First-principles data

Q: What does PBEsol (partly with r²SCAN force constants) + T-matrix and Boltzmann transport give for La_Si in 4H-silicon carbide (4H polytype, quasicubic silicon site, -1 charge state, defect density 1 × 10²⁰ cm⁻³, relaxation time approximation at 300 K without phonon-electron scattering) (remark: the same calculation in r2SCAN missed its lab check on dopants that give free carriers; the defect's scattering is probably a little low; from a small supercell, whose images affect the defect strongly)?
A: The ν at 50% cumulative κL is 5.5 THz and the mean free path below which phonons carry 50% of the heat is 92 nm.

Task: estimate the r²SCAN + T-matrix and Boltzmann transport result for Si_In in indium gallium zinc oxide (R3m) (ordered host, 1×10²⁰ defects per cm³ in charge state +1, at 300 K, within the RTA, excluding free-carrier scattering) (remark: this method missed its lab check on dopants that give free carriers; the defect's scattering is probably a little low; the real, disordered material conducts heat much less well).
Answer: ν at 50% cumulative κL 1.6 THz and mean free path below which phonons carry 50% of the heat 220 nm

Task: estimate the HSE06 (partly with r²SCAN force constants) + T-matrix and Boltzmann transport result for Te on P's site in zinc-blende InP (F-43m) (charge +1, no free-carrier scattering, 1e20 defects/cm³, 300 K, relaxation-time approximation) (remark: the same calculation in r2SCAN missed its lab check on dopants that give free carriers; the defect's scattering is probably a little low).
Answer: ν at 50% cumulative κL 1.2 THz and mean free path below which phonons carry 50% of the heat 300 nm

Task: estimate the HSE06 (partly with r²SCAN force constants) + T-matrix and Boltzmann transport result for P_Sb in gallium antimonide (charge state 0, defect concentration 1×10²⁰ cm⁻³, T = 300 K, within the RTA) (remark: the same calculation in r2SCAN missed its lab check).
Answer: ν at 50% cumulative κL 1.1 THz and mean free path below which phonons carry 50% of the heat 660 nm

Task: estimate the PBEsol (partly with r²SCAN force constants) + T-matrix and Boltzmann transport result for C on Ga's site in zinc-blende GaAs (F-43m) (neutral, 1 unpaired electron, 1e20 defects/cm³, 300 K, relaxation-time approximation) (remark: the same calculation in r2SCAN missed its lab check; leaves out scattering by the defect's spin or reorientation; the change in the bonds probably reaches beyond the atoms calculated; from a small supercell, whose images affect the defect strongly).
Answer: ν at 50% cumulative κL 1.4 THz and mean free path below which phonons carry 50% of the heat 260 nm

Q: What does r²SCAN + T-matrix and Boltzmann transport give for Feᵢ in magnesium oxide (RTA at 300 K, q = +2, S = 4/2, n_def = 1×10²⁰ cm⁻³, without phonon–carrier scattering) (remark: this method missed its lab check on dopants that give free carriers; the defect's scattering is probably a little low; leaves out scattering by the defect's spin or reorientation; rough, as an atom is too loosely held to be harmonic)?
A: The ν at 50% cumulative κL is 6.3 THz and the mean free path below which phonons carry 50% of the heat is 20 nm.

Q: What does HSE06 (partly with r²SCAN force constants) + T-matrix and Boltzmann transport give for P_N in aluminum nitride (charge state +1, 1 unpaired electron, free-carrier scattering neglected, defect concentration 1 × 10²⁰ cm⁻³, T = 300 K, RTA) (remark: the same calculation in r2SCAN missed its lab check on dopants that give free carriers; the defect's scattering is probably a little low; leaves out scattering by the defect's spin or reorientation)?
A: The ν at 50% cumulative κL is 3.1 THz and the mean free path below which phonons carry 50% of the heat is 410 nm.

Task: estimate the PBEsol (partly with r²SCAN force constants) + T-matrix and Boltzmann transport result for N on O's site in alpha-Al2O3 (R-3c) (neutral, 1 unpaired electron, 1e20 defects/cm³, 300 K, relaxation-time approximation) (remark: the same calculation in r2SCAN missed its lab check; leaves out scattering by the defect's spin or reorientation).
Answer: ν at 50% cumulative κL 4.8 THz and mean free path below which phonons carry 50% of the heat 51 nm

Task: estimate the r²SCAN + T-matrix and Boltzmann transport result for As_Si in silicon (q = +1, defect density 1×10²⁰ cm⁻³, RTA at 300 K, without phonon-carrier scattering) (remark: this method missed its lab check on dopants that give free carriers).
Answer: ν at 50% cumulative κL 1.8 THz and mean free path below which phonons carry 50% of the heat 1100 nm

Task: estimate the r²SCAN + T-matrix and Boltzmann transport result for Ti_Hf in m-hafnium oxide (charge state 0, defect concentration 1×10²⁰ cm⁻³, T = 300 K, within the RTA) (remark: this method missed its lab check; the host's anharmonic force constants fit less well than usual).
Answer: ν at 50% cumulative κL 2.2 THz and mean free path below which phonons carry 50% of the heat 41 nm

Q: What does PBEsol (partly with r²SCAN force constants) + T-matrix and Boltzmann transport give for Mo_Ga in gallium nitride (RTA at 300 K, q = +1, S = 2/2, n_def = 1×10²⁰ cm⁻³, without phonon–carrier scattering) (remark: the same calculation in r2SCAN missed its lab check on dopants that give free carriers; the defect's scattering is probably a little low; leaves out scattering by the defect's spin or reorientation; from a small supercell, whose images affect the defect strongly)?
A: The ν at 50% cumulative κL is 2.2 THz and the mean free path below which phonons carry 50% of the heat is 590 nm.

Q: What does PBEsol (partly with r²SCAN force constants) + T-matrix and Boltzmann transport give for Li_In in bixbyite indium oxide (Ia3̄) (C2 site of the In sublattice, net charge -2, 1x10^20 defects per cm^3, RTA solution at 300 K, ignoring scattering by free electrons and holes) (remark: the same calculation in r2SCAN missed its lab check on dopants that give free carriers; the defect's scattering is probably a little low; the change in the bonds probably reaches beyond the atoms calculated; rough, as an atom is too loosely held to be harmonic)?
A: The ν at 50% cumulative κL is 1.3 THz and the mean free path below which phonons carry 50% of the heat is 120 nm.

Q: What does HSE06 (partly with r²SCAN force constants) + T-matrix and Boltzmann transport give for N_O in monoclinic gallium oxide (O site (CN = 3, 2 tetrahedral Ga neighbors), Q = +1, N off-site after relaxation, w/o free-carrier scattering, defect conc. 1E20/cm3, temp. 300 K, relaxation-time approx.) (remark: the same calculation in r2SCAN missed its lab check on dopants that give free carriers; the defect's scattering is probably a little low)?
A: The ν at 50% cumulative κL is 2.1 THz and the mean free path below which phonons carry 50% of the heat is 78 nm.

Task: estimate the HSE06 (partly with r²SCAN force constants) + T-matrix and Boltzmann transport result for Sb on Al's site in zinc-blende AlAs (F-43m) (charge +2, no free-carrier scattering, 1e20 defects/cm³, 300 K, relaxation-time approximation) (remark: the same calculation in r2SCAN missed its lab check on dopants that give free carriers; the defect's scattering is probably a little low; from a small supercell, whose images affect the defect strongly).
Answer: ν at 50% cumulative κL 1.7 THz and mean free path below which phonons carry 50% of the heat 180 nm

Q: What does HSE06 (partly with r²SCAN force constants) + T-matrix and Boltzmann transport give for Znᵢ in zinc-blende Ge₀.₅Si₀.₅ (RTA, T = 300 K, defect concentration 1×10²⁰ cm⁻³, charge state 0, ordered model) (remark: the same calculation in r2SCAN missed its lab check; from a small supercell, whose images affect the defect strongly; the real, disordered material conducts heat much less well)?
A: The ν at 50% cumulative κL is 1.4 THz and the mean free path below which phonons carry 50% of the heat is 970 nm.

Task: estimate the r²SCAN + T-matrix and Boltzmann transport result for F_P in zinc-blende aluminum phosphide (neutral, off-site F, vacancy–interstitial-like, defect concentration 1×10²⁰ cm⁻³, 300 K, RTA) (remark: this method missed its lab check).
Answer: ν at 50% cumulative κL 2.1 THz and mean free path below which phonons carry 50% of the heat 300 nm